ordered inverse spinel magnesium orthotitanate; r2SCANh; net magnetization: 0.0 μ_B/atom
barium gold scandium oxide (Ba₂AuScO₄) (P4/mmm, No. 123); G0W0 with spin-orbit coupling; calculated VBM–CBM gap: 3.3 eV
In₄(P₂S₆)₃ (P2₁/c, No. 14); r2SCAN+rVV10; density ρ: 3.23 g/cm³; E_hull (compound itself excluded from the hull): -48 meV/atom; atomisation energy per atom: 3.61 eV/atom; vs observed: density = 3.24 g/cm³ (low-temperature monoclinic, single crystal)
strontium gallium oxide (Sr₃Ga₂O₆) (R3̄m, No. 166); hybrid DFT (HSE06); cell volume per atom: 16 Å³ per atom
titanium gallium carbide (TiGa₄C₄) (P3̄m1, No. 164); DFT-PBEsol; calculated VBM–CBM gap: 0.0 eV
Ga₂SiTe (I4̄2d, No. 122); r2SCANh; net magnetization: 0.0 μ_B/atom
manganese gold nitride (Mn₃₁AuN₃₂) (I4/mmm, No. 139); DFT (r2SCAN) (remark: the magnetic order is undecided); highest magnetic moment on any atom: 3.43 Bohr magnetons; spontaneous magnetization: 0.09 T; magnitude of the spin polarisation P at the Fermi energy: 11 %
RuBe3 (I4/mmm), (100) surface; DFT (r2SCAN); work function Φ: 4.5 eV
MgHgTe2 (R3m), (10-14) surface; r2SCAN+rVV10; surface energy σ: 0.4 J m⁻²
strontium calcium oxide (Sr₃CaO₄) (Pm3̄m, No. 221); DD-r2SCANH with spin-orbit coupling; calculated VBM–CBM gap: 6.2 eV
lithium barium arsenide (LiBaAs) (P6̄m2, No. 187), (0001) face; r2SCAN+rVV10; surface energy σ: 0.8 J m⁻²
cadmium beryllium telluride (Cd₃BeTe₄) (I4̄2m, No. 121); r2SCAN+rVV10; E_f: -0.5 eV/atom
NiTi6N4 (I4/mmm), (001) surface; DFT (r2SCAN) (remark: on (001), O next to Ti, H to N and Ti); r2SCAN activation energy for dissociation of adsorbed H₂O: 0.43 eV; r2SCAN transition-state energy for H₂O dissociation: -0.124 eV
lithium magnesium lead antimonide (Li₃Mg₅PbSb₃) (R3m, No. 160); r2SCAN+rVV10; elastic shear modulus: 30 GPa; elastic modulus (E): 73 GPa
Magnéli phase Ti₇O₁₃; r2SCAN+U; density ρ: 4.23 g/cm³; E_hull (compound itself excluded from the hull): 3 meV/atom
titanium nitride (Ti₃N₂) (R3̄c, No. 167); r2SCAN+rVV10; net magnetization: 0.0 μ_B/atom